Calculated properties

Task: estimate the r2SCAN-D4//ωB97X-D3(BJ) result for the electron-induced breakup of a free CoH₂Cl molecule into structurally rearranged CoHCl⁺, a neutral hydrogen atom and 2 outgoing electrons (remark: not checked against measurements; a ground state's spin is unsure; a species has a lower, rearranged form).
Answer: thermochemical onset at 0 K 9.95 eV

Q: What does r2SCAN on r2SCAN+rVV10 geometries give for a C atom (in C8H20HfN2; bonded to 3 H and C; one of 4 alike) of the adsorbed product of the step O-H* + O-Hf(NEt2)3* → (O)2Hf(NEt2)2* + HNEt2 (earlier: Hf(NEt2)4 binds at O-H and loses NEt2 as HNEt2) on HfO₂(-111) (monoclinic, hydroxylated, 2.3 terminal OH nm⁻² + 2.3 bridging OH nm⁻²) (coverage = 0.76/nm2) (remark: the product may have lower forms)?
A: The Bader charge on C in the ground state is 0.01 e, the Bader charge of C with the core hole (hole charge included) is -1.09 e, the extra electrons in the adsorbate's Bader volumes with the core hole relative to the ground state (overestimate of charge transfer) is 0.15 and the range of initial-state C 1s core-level shifts among like atoms (max − min) is 0.53 eV.

Task: estimate the hybrid DFT (HSE06) result for Te on C's site in C (Fd-3m) (remark: the host's gap may be too narrow).
Answer: (+2/+1) level relative to the valence band maximum 3.14 eV and (+2/+1) level's depth below the conduction band minimum 2.15 eV

Task: estimate the hybrid DFT (HSE06) result for F on O's site in amorphous In-Zn oxide (In:Zn = 1:2) (at an O site originally bonded to Zn at 1.95 Å, Zn at 2.03 Å, In at 2.12 Å, In at 2.51 Å) (remark: a learned potential made the glass; not checked against measurements; one site in one model).
Answer: (+1/-1) level's depth below the conduction band minimum -0.97 eV

Task: estimate the HISS result for a Ga dangling bond (backed by three As) with added H near the interface of Al2O3 on In0.5Ga0.5As(110) (0.8 Å into the In0.5Ga0.5As from interface 2, the lower (110) face of In0.5Ga0.5As against Al2O3) (remark: one site in one model; a lower structure may be missing; not checked against measurements).
Answer: energy of reaction for passivation, with the atomic chemical potential fixed by H₂ molecules and E_F at the centre of the In₀.₅Ga₀.₅As band gap (negative if energy is released) 0.15 eV

Q: What does DFT (r2SCAN) give for an O atom (bonded to 1 In, 2 Ga and 1 Zn; 2.72 Å from the defect) at interstitial H (charge -1; as a hydroxyl; nearest metals In at 2.5 Å, In at 2.6 Å, In at 2.6 Å, Ga at 2.9 Å and In at 3.0 Å) in amorphous In-Ga-Zn oxide (In:Ga:Zn = 1:2:1) (remark: not checked against measurements; a learned potential made the glass; it may ionize in a larger cell; metals trap two of the electrons, and in HSE06 such forms are almost never as stable as charge +1; includes a lasting rearrangement of the glass; without the cell's charged background, about 0.2 eV higher per unit of positive charge; with the core hole its sign may differ)?
A: The initial-state chemical shift of the O 1s binding energy from its mean in the defect-free film is 0.02 eV and the initial-state oxygen 1s core-electron binding energy minus that of the same atom without the defect is -0.05 eV.

Q: What does DFT (PBEsol) give for silicon-alloyed rutile TiO₂ containing 1 Si in place of Ti per 8 formula units (stress-free, space group C2/m, the ideal rutile cell's axes a ≤ b) (remark: the same calculation in PBEsol on the r2SCAN+rVV10 structure missed its lab check)?
A: The a-axis high-frequency permittivity ε_∞ is 6.61, the optical dielectric constant along the b axis is 6.61 and the c-axis electronic dielectric constant is 7.98.

Task: estimate the transition-state theory on optB88-vdW//r2SCAN+rVV10 result for the reaction Mo(CO)6 → Mo(CO)5* + CO* at a full inhibitor layer of ethanethiol (bound by EtSH → C2H5S* + ½ H2; 6.1 per nm²) on bare W(110) surface (1.48 nm² slab cell, gas phase at 10 Pa) (remark: not checked against measurements; the inhibitors move aside, over an unknown barrier; with estimated vibrations).
Answer: activation energy for reaction out of the adsorbed state from the Arrhenius equation at 250 °C 2.60 eV, log k (base 10, k in s⁻¹) for the surface reaction from the adsorbed state at 250 °C -15.1, log10 k_r (reverse reaction, k_r in s⁻¹) at 250 °C -7.5 and log10 of the fraction of impinging molecules that react at 250 °C -28.3

Task: estimate the r2SCAN+rVV10 result for a freestanding (010)-oriented ZrO₂ thin film 6 cation layers thick, cut from the ferroelectric orthorhombic Pca2_1 phase (polar along c, each face carrying 1 NH in place of 1 O per 27 Å²) (remark: not checked against measurements).
Answer: surface energy σ (mean of both faces, relative to the crystal and free NH3 and H2O at 0 K) 2.83 J m⁻², energy with respect to the bulk monoclinic (P21/c) phase and isolated NH₃ and H₂O molecules at 0 K 825.2 meV per cation, parent bulk phase energy with the monoclinic (P21/c) bulk set to zero 34.8 meV per cation and surface functionalization energy per O replaced by NH (from the bare film, reactant NH₃, byproduct H₂O, negative if downhill) 1.240 eV

Q: What does RPBE on rescaled r2SCAN geometries give for a free-standing 1.83 nm thick (001) film of TiAl (P4/mmm) (indices of the four-atom cell, 9 atomic layers, both faces Al-terminated, 300 K, current along [1-10]) (remark: not checked against measurements)?
A: The G_ball/W (ΔE_F = -0.2 eV) is 17.6 G₀/nm, the G_ball/W (ΔE_F = -0.1 eV) is 17.0 G₀/nm, the G_ball/W (ΔE_F = +0.1 eV) is 13.7 G₀/nm and the G_ball/W (ΔE_F = +0.2 eV) is 11.7 G₀/nm.

Q: What does rev-vdW-DF2 give for the transition state for H diffusion into Al/Ni-terminated NiAl(110) (most weakly bound H adatom at a coverage of 10.0 atoms/nm² (7 per cell), the rest remaining adsorbed, between its most stable surface site and its most stable subsurface site within 2.15 Å of the surface)?
A: The greatest distance moved by a host atom under the combined influence of the cell's H atoms is 0.36 angstrom and the total strain energy of the substrate in the simulation cell, arising from all its H atoms is 0.94 eV.

Q: What does DFT (PBEsol) give for the Ti adatom on Si/Ti-terminated FeB-type TiSi(010) (ideal cut) (remark: the same calculation in r2SCAN missed its lab check on pure metals' adatoms; its lowest form is Ti on Si's site plus Si adatom; uses lower magnetic states in which it wasn't relaxed; this ideal face wouldn't be stable in equilibrium)?
A: The E_m⊥, migration barrier perpendicular to the [001] direction is 1.49 eV, the activation energy Q for diffusion transverse to [001], formation plus migration, at exact stoichiometry and 300 °C is 2.44 eV and the height of the saddle point above the unreconstructed defect for motion across [001] is 0.79 eV.

Task: estimate the harmonic transition-state theory on r2SCAN+rVV10//rev-vdW-DF2 result for the reaction Ta(CH3)3Cl* → Ta(CH3)3* + Cl* on Si-terminated TaSi2(10-12) (remark: the same calculation in rev-vdW-DF2 missed its lab check on barriers).
Answer: log10 of the forward rate constant in s⁻¹ at 200 °C 8.1, log10 of the forward rate constant in s⁻¹ at 300 °C 8.7 and log10 of the forward rate constant in s⁻¹ at 400 °C 9.1

Task: estimate the LAK result for a stack of monoclinic HfO2(010) between Pt(111) electrodes (interface index 2) (remark: one small model of the interface; run without spin; the same calculation in HSE06 failed its lab check on electron barriers).
Answer: metal/oxide valence band offset, E_F − E_V(oxide) 2.57 eV

Task: estimate the transition-state theory on rev-vdW-DF2//r2SCAN+rVV10 result for H2 adsorbed on β-Si3N4(0001) with 6.0 OH and 6.0 NH per nm², carrying the product of O-H* + MoO2Br2 → O-MoO2Br* + HBr (1.50 nm² slab cell, gas phase at 10 Pa) (remark: not checked against measurements; the reference surface relaxed to a lower form; the slab has a lower form).
Answer: log10 of the equilibrium site occupancy (fraction of sites) by the intact molecule at 250 °C, neglecting reactions -8.2

Task: estimate the transition-state theory on r2SCAN+rVV10 result for the reaction Nb-O + H2O → Nb-OH + H-O of one molecule with one Nb-O bond in Nb₂O₅ in the amorphous state (for one representative 2.05 Å Nb–O bond, attacked Nb coordinated by 7 O, leaving O by 2 Nb, Nb–O–Nb angle 110°) (remark: not checked against measurements; a learned potential made the glass; other bonds change too; may be several orders of magnitude too high; the search is unsure in glasses with a metal; the attacked bond doesn't fully break; no tunnelling or back reaction).
Answer: log10 of the reaction rate per bond in s⁻¹ at 25 °C, in equilibrium with the gas at 1 bar -11.7